## baddeleyite (zirconium dioxide), Pd-on-Zr substitution, spin magnetic moments of 0 and 1 μB in charge states 0 and -1, respectively
HISS results
remark: such barriers missed their lab check, and real ones can be far lower
Marcus capture barrier (electron capture at charge 0): 0.87 eV